Compound  Symmetry  Case  Functional  Remark  Result
beta-Ga₂O₃  -  Ca_Ga, 6-fold O-coordinated Ga site, mean distance 2.00 Å, total magnetic moment 2 μB for q = +1 and 1 μB for q = 0, metastable configuration for q = 0  HISS  such barriers missed their lab check, and real ones can be far lower  Marcus capture barrier (electron capture at charge +1) 1.52 eV
zinc-blende GaAs  F4̄3m, no. 216  Feᵢ, charge +2, spin 2, about C3v symmetry, nucleus: As with 4 Ga at 2.51 to 2.52 Å and 1 Fe at 2.61 Å, 2.61 Å from the atom with the most spin  DD-PBE0 on HSE06 geometries  rough, as it's sensitive to the k-mesh  quadrupole coupling eQVzz/h of ⁷⁵As -5.08 MHz
Fe_3/MgO(100) (clean surface)  -  lowest-energy 3D or upright configuration  r²SCAN+rVV10  -  shortest Fe-Fe distance within the cluster 2.24 Å; shortest distance to a surface O atom 1.89 Å; net Bader charge on the cluster -0.18 e; net Hirshfeld spin moment on the cluster 8.2 μB; adhesion energy against the free cluster frozen in this shape (positive if bound) 2.24 eV
bare (110) surface of NiAl  -  ordered monolayer of the thiol C10H5F17S (R-SH → RS* + ½ H2, R = 1H,1H,2H,2H-perfluorodecyl), surface density 2.89 molecules per nm², 1 in each cell  BEEF-vdW on rev-vdW-DF2 geometries  this kind of calculation missed its lab check; such changes were mostly too negative  change in work function on coating 0.05 eV
monoclinic ZrO2  P21/c  C on O's site next to La on Zr's site, charge 0, spin 1/2, on the O site with 4 Zr at a mean 2.21 Å, about C1 symmetry, nucleus: O with 1 C at 1.39 Å and 3 Zr at 2.23 to 2.45 Å, 1.39 Å from the atom with the most spin  r²SCAN on HSE06 geometries  in a test radical the isotropic part was over 25% off the all-electron value  isotropic ¹⁷O hyperfine coupling a -35.2 MHz; axial ¹⁷O hyperfine coupling b (A∥ = a + 2b) -31.8 MHz
diamond(100)-(2×1), with one F on each dimer atom  -  etch step (*C)2(*CF)CF + F(g) → (*C)(*CF)CF2 + *C• (F• breaking the C-C back bond), 1.01 nm² cell  HSE06-D3(BJ)//r²SCAN+rVV10  not checked against measurements  adsorption energy before reaction (negative if bound) -0.03 eV; reaction energy (from the separated reactants to the product) 1.97 eV
lone zinc adatom on monolayer MoTe₂  -  -  HSE06//r²SCAN+rVV10  the same calculation in r2SCAN+rVV10 missed its lab check on barriers  hopping diffusion barrier in the easiest direction 0.019 eV
CH₂CCH₂ adsorbed on Al/Cu-terminated η2-CuAl(001) (axes b < c < a)  -  -  rev-vdW-DF2  this method missed its lab check  adsorption energy (negative if bound) -2.38 eV; formation energy (against CH4(g) and H2(g)) 2.32 eV
otherwise H-terminated Si(110)  -  band of the Si-Cl stretch of Cl bonded to Si (mixed with the motion of the slab's own bonds; one mode per cell) at the reacting site after the step SiCl4(g) → SiCl3* + Cl* (at two bonded surface atoms (bare Si and bare Si)), 1.3 nm² per periodic cell  PBEsol  not checked against measurements; the product may have lower forms  infrared intensity (per cell, field normal to the surface) 0.0 km/mol
diffusion of the Ta vacancy along the Σ13 (31-40) twin boundary in WC-type TaN  -  -  r²SCAN  not checked against measurements  segregation energy from the same defect in bulk TaN (negative if bound) -1.09 eV
Al₂O₃ on (0001) Al₀.₂₅Ga₀.₇₅N  -  O atom (bonded to 1 H at 0.98 Å and 2 Al at 1.77 to 1.81 Å; bonded to the added H; 4.9 Å into the amorphous Al2O3 from the interface at the Ga face (0001) of Al0.25Ga0.75N) at interstitial H (charge +1; 4.9 Å into the amorphous Al2O3 from the interface at the N face (000-1) of Al0.25Ga0.75N) in a stack  r²SCAN ΔSCF on HSE06 geometries  atoms' shifts narrowly missed their lab check; one small model of the interface; the glass has partly ordered  core-level O 1s binding-energy shift (relative to the mean line inside the amorphous Al2O3 without the defect) 1.79 eV
BaZrO3  Pm-3m  cubic perovskite structure, in tension along [111], other stresses relaxed  r²SCAN  not checked against measurements; approximate; only a few wavevectors were tested  true stress at the first instability (by a soft phonon) 14.3 GPa; engineering tensile strain at the first instability 6.9 %
Si-H bond cleavage in Si(SiH₃)₃-H (Si cluster model) by aqueous F⁻  -  associative path, 1 extra explicit water, 1 M etchant  LC-ωPBE-D3(BJ)/SMD//B3LYP-D4  this method missed its lab check; with so few waters the barrier may be far off  Gibbs energy barrier at 25 °C (largest rise from the reactants or any minimum reached first) 83.6 kJ/mol; log10 of the Eyring rate per bond in s⁻¹ (25 °C, 1 mol/L of etchant) -1.8
sphalerite-type CdTe  -  Zr_Cd, total spin moment of 0 μB in the +2 charge state and 1 μB in the +1 charge state  DD-r²SCAN  such values missed their lab check  relaxation energy (charge +2, from the geometry of charge +1) 0.25 eV; Huang Rhys factor (charge +2, from the geometry of charge +1) 18; effective phonon energy (charge +2, along the +2/+1 configuration coordinate) 14 meV; relaxation energy (charge +1, from the geometry of charge +2) 0.26 eV; Huang Rhys factor (charge +1, from the geometry of charge +2) 17; effective phonon energy (charge +1, along the +2/+1 configuration coordinate) 14 meV
reaction W((CH3)3CN)2(N(CH3)2)2(g) + 5 chd(g) → W(s) + 5 cyclo[CH2CH2CH2CH2CHCH](g) + 2 CH3C(CH2)CH3(g) + 4 HCN(g)  -  chd: 1,3-cyclohexadiene  r²SCAN+rVV10//rev-vdW-DF2  this method missed its lab check, putting depositions too far uphill  electronic reaction energy 2.71 eV; reaction free energy with each gas at 1 bar (200 °C) -1.16 eV; reaction free energy with each gas at 1 bar (300 °C) -1.90 eV; reaction free energy with each gas at 1 bar (400 °C) -2.63 eV
bare GaN(10-10)  -  ordered monolayer of the sulfonic acid C12H26O3S (R-SO3H → RSO3* + H*, R = dodecyl, H* on a surface anion)  r²SCAN+rVV10 on rev-vdW-DF2 geometries  this kind of calculation missed its lab check  packing density with the lowest energy per molecule (out of 2.43, 3.04 and 4.06) 3.04 molecules/nm²
TiSi₂O₆ in the amorphous state  -  one triplet O2 molecule  r²SCAN on r²SCAN+rVV10 geometries  not checked against measurements; a learned potential made the glass; the search can miss sites where the gas takes an electron or reacts  solution energy at the lowest site (from the free gas, negative if bound, median over 5 cells) -0.10 eV
Co monomer on Mo(110) with a quarter of the first-layer atoms replaced by Ge  -  -  r²SCAN+rVV10  not checked against measurements; the added element's arrangement is assumed  hopping diffusion barrier in the easiest direction 0.545 eV; barrier for exchange with a surface atom 0.479 eV
HfZrO4  Pc  La on Zr's site next to W on Hf's site, polar orthorhombic phase, Hf and Zr in alternate (001) planes, charge 0, spin 1/2, about C1 symmetry, nucleus: La with 8 O at 2.29 to 2.89 Å, part of the defect, 3.74 Å from the atom with the most spin  PBEsol on HSE06 geometries  -  net spin on the atom (in its Voronoi cell) 0.001 electrons
a-Ga-Zn-O (cation ratio Ga:Zn = 1:5)  -  O atom (bonded to 4 Zn; 2.97 Å from the defect) at an O vacancy (charge +2; the missing O was bonded to 5 Zn; nearest metals Zn at 2.3 Å, Zn at 2.3 Å, Zn at 2.4 Å, Zn at 2.6 Å and Zn at 2.7 Å)  r²SCAN  such values missed their lab check; a learned potential made the glass; includes a lasting rearrangement of the glass  quadrupole coupling C_Q of ¹⁷O 2.81 MHz; field-gradient asymmetry η 0.81
the gas-phase ligand exchange Si(CH3)(OCH3)3 + Al(CH3)3 → Si(CH3)2(OCH3)2 + Al(CH3O)(CH3)2  -  -  r²SCAN-D4//ωB97X-D3(BJ)  not checked against measurements  reaction enthalpy at 298 K -31.2 kJ/mol
hydrogen interstitial defect in amorphous In-Ga-Zn oxide of metal composition In:Ga:Zn = 10:1:1  -  structure 1, 177 atoms per cell  HSE06 (relaxed in HSE06) + transition-state theory with r²SCAN prefactors  a learned potential made the glass; the activation energy is too high, to judge by measurements  log10 of the defect's diffusivity in cm²/s (charge +1, at 100 °C) -22.4; log10 of the defect's diffusivity in cm²/s (charge +1, at 200 °C) -17.8; log10 of the defect's diffusivity in cm²/s (charge +1, at 300 °C) -14.8; log10 of the defect's diffusivity in cm²/s (charge +1, at 400 °C) -12.7
bare InP(110)  -  surface In atom (bonded to 3 P, and to N of the adsorbate; 0.5 Å below the adsorbate-free surface's top heavy atom) beside intact adsorbed NH3, coverage 0.68 per nm²  PBEsol ΔSCF on r²SCAN+rVV10 geometries  its lab check passed, but had no case like this  core-level In 3d5/2 binding-energy shift (relative to the substrate's own line) 0.04 eV
adsorbate-free Re(0001)  -  reaction H2O → OH* + H* (dissociative adsorption), in-plane supercell area 1.05 nm²  RPBE//r²SCAN+rVV10  not checked against measurements  adsorption energy before reaction (negative if bound) -0.17 eV; reaction energy (from the separated reactants to the product) -0.73 eV
cubic Y₂O₃  -  diffusion of interstitial Ag, path: the lowest for long-range travel, charge +1  HSE06  a rival form or path lies close; not checked against measurements  migration volume (positive if pressure raises the barrier) 1.8 Å³; slope of the migration barrier with tensile biaxial strain in the (001) plane (minimum over orientations) -54 meV/%; slope of the migration barrier with tensile biaxial strain in the (001) plane (maximum over orientations) 17 meV/%; slope of the migration barrier with tensile strain under uniaxial stress along [110] (minimum over orientations) -74 meV/%; slope of the migration barrier with tensile strain under uniaxial stress along [110] (maximum over orientations) 53 meV/%
gaseous Ti(NH2)(NMe2)2  -  name: amidobis(dimethylamido)titanium  binary-encounter-Bethe (BEB) theory on Hartree-Fock orbitals with an ωB97M-V threshold  not checked against measurements  total electron-impact ionization cross section at 8 eV 0.197 Å²; total electron-impact ionization cross section at 10 eV 0.628 Å²; total electron-impact ionization cross section at 12 eV 1.56 Å²
a shorted capacitor of wurtzite AlN (0001) between Pt(111) electrodes  -  8 cation planes thick, fcc Pt strained to fit the film, abrupt single-domain model, with 1/3 N added for each outermost cation at its top interface, polarized toward the top interface  HSE06 band edges on the r²SCAN+rVV10 line-up  this method missed its lab check; an electrode reconstructed  electron barrier (interface that the polarization points away from) 3.58 eV; electron barrier (interface that the polarization points toward) 3.11 eV; hole barrier (interface that the polarization points away from) 2.08 eV; hole barrier (interface that the polarization points toward) 2.55 eV
additional N atom in a-W₃₆Si₁₄N₅₀  -  neglecting quantum-mechanical tunneling, mean for the set of cells  RPBE + harmonic transition-state theory on rescaled r²SCAN geometries and vibrations  not checked against measurements; an unconverged hop may be higher; one hop may have a higher saddle; leaves out a cell with no converged saddle; exchange with the host's own atoms wasn't searched, and may be easier; for H in metallic glasses such barriers are mostly above the measured ones; a learned potential made the glass; may be off by several orders of magnitude  log10 of the diffusivity in m²/s (25 °C) -60.1; log10 of the diffusivity in m²/s (100 °C) -49.4; log10 of the diffusivity in m²/s (400 °C) -30.4
Ta₂N  P3̄1m, no. 162  diffusion of interstitial P, host N pushed off its site and replaced by P in the relaxed initial state  PBEsol on rescaled r²SCAN geometries  not checked against measurements; the lowest interstitial has a host atom off its site, which may take a high barrier to reach; in the undisturbed crystal it would dissolve less, bind to vacancies more strongly and perhaps move faster; reaching this path from the most stable site may cost more  migration barrier for diffusion within the (001) plane (without zero-point energy) 2.62 eV; migration barrier for diffusion within the (001) plane (with zero-point energy from r2SCAN) 2.58 eV
aqueous-phase Si–Ge bond scission by HF + H₃O⁺ in the SiGe model cluster SiH(GeH₃)₂-GeH₃  -  3 additional explicit water molecules, 1 M preassociated etchant, direct pathway without adduct formation  PBE0-D3(BJ)/SMD//B3LYP-D4  this method missed its lab check  Gibbs energy of the reactant complex relative to the separated reactants (25 °C) 28.5 kJ/mol; Gibbs energy of the transition state relative to the separated reactants (Si-F forms, Si-Ge breaks and 3 H transfers, 25 °C) 143.7 kJ/mol; Gibbs energy of the product complex relative to the separated reactants (25 °C) -13.3 kJ/mol
isolated Pt adatom at the A-type step (square microfacet) of Rh(111)  -  -  PBEsol  -  distance to the nearest Rh atom (at the step's foot) 2.56 Å; Bader charge (at the step's foot) -0.26 e; magnitude of its Hirshfeld spin moment (at the step's foot) 0.00 μB
amorphous InGaZnO₄ with a low mass density of 5.53 g cm⁻³  -  O atom (neighbours Ga at 1.83 Å (which has 4 O), Ga at 1.83 Å (2 O), Zn at 2.00 Å (4 O); 2.89 Å from the defect) at an O vacancy holding one H (charge 0; as H on metal; the missing O was bonded to 1 Ga and 2 Zn; nearest metals Zn at 1.6 Å, Zn at 1.8 Å, Ga at 2.2 Å, Zn at 3.3 Å and Ga at 3.3 Å)  r²SCAN  not checked against measurements; a learned potential made the glass; this form is never the stable one in HSE06  isotropic ¹⁷O hyperfine coupling -43.0 MHz; principal ¹⁷O hyperfine value (smallest in size) -28.3 MHz; principal ¹⁷O hyperfine value (middle in size) -28.5 MHz; principal ¹⁷O hyperfine value (largest in size) -72.1 MHz